DFT results

When a Hf atom (in C9H24HfN3; bonded to 3 N, and to 3 O of the surface) of the adsorbed product of the step O-H* + Hf(NEtMe)4 → O-Hf(NEtMe)3* + HNEtMe on hydroxylated α-Al₂O₃(0001) surface with 15.3 bridging OH groups per nm² (at a coverage of 0.73/nm²) is calculated with r2SCAN ΔSCF on r2SCAN+rVV10 geometries (remark: not checked against measurements; the product may have lower forms; less sure for a transition metal in a compound), the Hf 4f7/2 binding energy minus that of Hf coordinated to 4 N in gas-phase TEMAHf is -0.97 eV, the initial-state part of the Hf 4f7/2 shift (relative to Hf bonded to 4 N in gaseous Hf(NEtMe)4) is -0.32 eV and the final-state (screening) part of the Hf 4f7/2 shift (relative to Hf bonded to 4 N in gaseous Hf(NEtMe)4) is -0.65 eV.
We ran r2SCAN+rVV10 on the reaction phenol → C6H5O* + H* (by C-H scission) on clean (110) surface of tungsten (A = 1.13 nm² per cell) (remark: not checked against measurements) and found that its reaction energy to the adsorbed products, relative to the separated reactants is -3.26 eV.
We ran HSE06 on r2SCAN geometries on a Zn atom (bonded to 4 O; 2.11 Å from the defect) at an O vacancy (charge +2; the missing O was bonded to 1 In, 1 Ga and 2 Zn; nearest metals Ga at 2.0 Å, Zn at 2.1 Å, Zn at 2.2 Å, In at 2.4 Å and Ga at 3.5 Å) in amorphous InGaZnO4 (remark: such values missed their lab check; a learned potential made the glass) and found that its C_Q(⁶⁷Zn) is 24.2 MHz.
We ran r2SCAN+rVV10 with PBEsol's Born charges and ε∞ on SrTiO₃ (perovskite) ((110) film at -3% biaxial strain, space group Imm2, pseudocubic axes a ≤ b, single domain at 0 K and fixed strain) (remark: this method missed its lab check; a very soft mode makes the permittivity uncertain normal to the film; functionals disagree on whether it's polar; the cell is polar, so this may be a frozen ferroelectric's response; omits the quantum motion that keeps real SrTiO3 non-polar) and found that its isotropic average of the static dielectric tensor is 314, its static out-of-plane permittivity is 580, its a-axis static dielectric constant is 433, its static εr along b is 434 and its static εr along c is 74.2.
When an inhibitor layer of (dimethylamino)trimethylsilane (bound by SiMe3(NMe2) + H* → SiC3H9* + C2H7N) on amorphous MoO₃ with an OH density of 4.1 nm⁻², as a model of native Mo oxide (in-plane cell area 1.46 nm², areal density of 0.7 molecules/nm²) is calculated with r2SCAN+rVV10 (remark: one patch of a glass that a learned potential made), the surface coverage θ from the molecules' van der Waals radii is 0.20, the diameter of the widest gap between adsorbed molecules is 8.4 Å and the ⟨z_top⟩ of the adsorbed molecules relative to the surface is 2.8 Å.
We ran DFT-r2SCAN on an O atom (bonded to 1 In and 2 Ga; 3.84 Å from the defect) at interstitial H (charge +1; as a hydroxyl; nearest metals In at 2.5 Å, Ga at 2.5 Å, In at 2.6 Å, Ga at 3.0 Å and Ga at 3.0 Å) in amorphous In-Ga-Zn-O (In:Ga:Zn = 1:2:1) (remark: such values missed their lab check; a learned potential made the glass; includes a lasting rearrangement of the glass) and found that its ¹⁷O NMR quadrupolar coupling parameter C_Q is 4.71 MHz and its electric field gradient asymmetry parameter is 0.63.
When the gas-phase dissociative ionization e⁻ + ZnEt(NEt2) → Zn(NEt2) + C2H5⁺ + 2 e⁻ is calculated with PBE0-D3(BJ)//ωB97X-D3(BJ) (remark: not checked against measurements), the thermochemical threshold Eth(0 K) is 11.06 eV.
When adsorbed RuO₄ on clean AlN(101̄0) (intact molecule, surface coverage 1.08 nm^-2) is calculated with r2SCAN+rVV10 (remark: not checked against measurements; partly dissociated, with a bond stretched by over 18%; the gap nearly closes, so it's sensitive to the cell and method), the adsorbate binding energy Eb (more negative = stronger binding) is -4.07 eV.
When adsorbed HCp on the (110) surface of RhAl terminated by both aluminum and rhodium is calculated with detailed balance with unit sticking on rev-vdW-DF2 (remark: this method missed its lab check on binding energies), the log10 of the desorption rate constant in s⁻¹ at 200 °C is 0.9, the log10 of the desorption rate constant in s⁻¹ at 300 °C is 3.9 and the log10 of the desorption rate constant in s⁻¹ at 400 °C is 6.0.
We ran DFT-r2SCAN on SiGe (space group F-43m) doped with 7.3×10²⁰ cm⁻³ Bi occupying 3.12% of the Si sublattice (ordered alloy, periodically repeated neutral dopants, lattice constants fixed at the undoped r2SCAN values, no SOC) (remark: not checked against measurements) and found that its L-valley offset from the conduction band edge in the undoped material is 0.421 eV and its change with doping in the height of the L valley above the conduction band edge is 0.005 eV.
We ran scalar-relativistic r2SCAN on a neutral Zn atom interacting with a neutral Hg atom in vacuum (spin-polarized (unrestricted), lowest state found) and found that its expectation value of the total spin-squared operator S² at r = 0.35 Å is 2.02, its expectation value of the total spin-squared operator S² at r = 0.4 Å is 2.03, its expectation value of the total spin-squared operator S² at r = 0.45 Å is 2.02, its expectation value of the total spin-squared operator S² at r = 0.5 Å is 2.01, its expectation value of the total spin-squared operator S² at r = 0.6 Å is 2.01 and its expectation value of the total spin-squared operator S² at r = 0.7 Å is 2.01.
We ran r2SCAN+rVV10 on the reaction S(g) → S(surface) on Al(110) + 17.8 S/nm² (adsorbed on the bare surface) (surface area of 0.90 nm² per cell) (remark: this method missed its lab check; a rebuilt layer, which a real surface needn't reach) and found that its mean reaction energy between zero coverage and this coverage is -5.07 eV.
We ran r2SCAN+rVV10//rev-vdW-DF2 on the reaction Mo(N(CH3)2)* → Mo(CH3NCH2)* + H* on Mo(111) (remark: this method puts whole depositions too far uphill) and found that its reaction energy for separately adsorbed reactants and products is -0.10 eV.
When hexafluoroacetylacetone (enol) adsorbed on bare rutile TiO2(110) (coverage 0.87 per nm², reacted: split into C5HO2F6 (on Ti) and H (on O), 1 O-H bond opened) is calculated with ωB97M-V//r2SCAN+rVV10 (remark: not checked against measurements; depends on the slab's thickness; other products may be lower), the reactive adsorption energy relative to the gas-phase molecule (negative = exothermic) is -2.37 eV.
When the dissociation of adsorbed Ru(CO)₄ into adsorbed Ru(CO)₃ and CO on the Al-terminated RuAl(100) surface is calculated with harmonic transition-state theory on r2SCAN+rVV10//rev-vdW-DF2 (remark: the same calculation in rev-vdW-DF2 missed its lab check on barriers; it probably has a faster way to split), the log10 kf(200 °C) in s⁻¹ is 12.5, the log10 kf(300 °C) in s⁻¹ is 12.5, the log10 kf(400 °C) in s⁻¹ is 12.5, the log10(k_rev/s⁻¹) at 300 °C, per site at unit coverages is 5.6 and the log10 of the reactive sticking probability at 300 °C is 0.0.
We ran ωB97M-V/SMD//B3LYP-D4 with no outer waters on the [Ir(NH₃)₂(H₂O)₄]3+ cation in aqueous media (singlet state, octahedral geometry) and found that its ε_HOMO is -10.366 eV, its lowest unoccupied molecular orbital (LUMO) energy (state may be diffuse) is 0.301 eV, its solvation energy from a continuum solvent model is -1932.4 kJ/mol and its electric dipole moment with respect to the center of mass is 3.75 D.
When the Si-O bond-breaking step in the aqueous etch of Si(CH₃)(OH)₂-OSiH₃ (low-k organosilicate glass cluster model) by two HF (3 extra explicit H2O, [preassociated etchant] = 1 M, associative alternative to the lowest-energy path found) is calculated with LC-ωPBE-D3(BJ)/SMD//B3LYP-D4 (remark: this method missed its lab check), the Gibbs free energy of activation ΔG‡ at 25 °C for the greatest climb from the reactants or any previously reached minimum is 77.5 kJ/mol.
When the splitting of Sc(SH)₂⁺ in vacuum into neutral Sc(SH) and the SH cation is calculated with ωB97M-V//ωB97X-D3(BJ) (remark: not checked against measurements; a ground state's spin is unsure; spin-contaminated), the energy of dissociation at 0 K is 7.35 eV.
When hexagonal 4H-LaYbO₃ (relaxed to zero stress) is calculated with DFT (LDA) (remark: not checked against measurements; the 4H hexagonal cell is probably only metastable; the 4H hexagonal cell's phonons weren't tested), the excess energy over the perovskite form is 660.5 meV per formula unit.
We ran DFT-PBEsol on the Σ = 19 (116)[11̄0] symmetrical tilt boundary in CsCl-type NiAl (remark: not checked against measurements) and found that its work of separation is 3.97 J/m2.
When a C atom (in C3H10NSi; bonded to 3 H and Si, and to Ta of the surface) of reacted SiMe3(NHSiMe3) (split into C3H10NSi (on Ta) and C3H9Si (on Ta)) on clean c-TaN(100) with a distorted structure (at a coverage of 0.65/nm²) is calculated with PBEsol ΔSCF on r2SCAN+rVV10 geometries (remark: its lab check passed, but had no case like this; the thin slab distorts; the surface is metastable, as it has a lower form; the slab is probably too thin, so it may be 0.4 eV off; other products may be lower), the Fermi-referenced C 1s XPS binding energy calibrated to a single measured peak is 284.77 eV.
When a Cl atom (in Cl3Hf; bonded to Hf) of the adsorbed product of the step HfCl4 → HfCl3* + Cl* on bare m-ZrO₂(1̄11) surface (at a coverage of 0.75/nm²) is calculated with PBEsol ΔSCF on r2SCAN+rVV10 geometries (remark: not checked against measurements; the product may have lower forms), the chemical shift ΔEb of the chlorine 2p3/2 binding energy relative to chlorine bonded to hafnium in HfCl₄ vapour is -1.73 eV.
We ran r2SCAN+rVV10 on the reaction O-H* + HfCp2Me2 → O-Hf(C5H5)Me2* + CpH (HfCp2Me2 = bis(cyclopentadienyl)dimethylhafnium) at a full inhibitor layer of trimethoxy(propyl)silane (bound by Si(nPr)(OMe)3 + H* → SiC5H13O2* + CH4O; 2.5 per nm²), less one molecule per cell, on amorphous HfO₂ with 6.7 OH/nm² (A = 1.19 nm² per cell) (remark: not checked against measurements; from a constrained structure, not a true saddle; one patch of a glass that a learned potential made) and found that its ΔETS (vs. separated reactants) is 1.85 eV, its ETS − EIS, with the adsorbed state as initial state (IS) is 2.89 eV and its inhibitor-induced shift in transition-state energy (inhibited minus uninhibited surface, each at its best site) is 1.88 eV.
We ran r2SCAN+rVV10 on an isolated GaN(0001) slab of 3 cation planes built from the P6_3mc wurtzite phase (bare, faces named by its polarization as cut) (remark: not checked against measurements; the film left that phase as it relaxed, and what it became depends on the search) and found that its average Bader charge per cation in cation layer 1 from the P+ surface is 1.63 e, its average Bader charge per cation in cation layer 2 from the P+ surface is 1.67 e and its average Bader charge per cation in cation layer 3 from the P+ surface is 1.63 e.